DFT results

| formula | system | method | remark | water coverage [H2O per nm²] |
|---|---|---|---|---|
| (011) facet of monoclinic ZrO2 (space group P21/c) | with water at a chemical potential of -1.5 eV from a free molecule's energy at 0 K, lowest termination found | r2SCAN+rVV10 | not checked against measurements | 2.6 |
| the (100) surface of non-polar orthorhombic (Pbcn) Hf0.5Zr0.5O2 | with water at a chemical potential of -1.0 eV from a free molecule's energy at 0 K, lowest termination found | r2SCAN+rVV10 | not checked against measurements | 6.7 |
| (-111) facet of monoclinic HfO2 (space group P21/c) | with water at a chemical potential of -1.0 eV from a free molecule's energy at 0 K, lowest termination found | r2SCAN+rVV10 | not checked against measurements | 6.9 |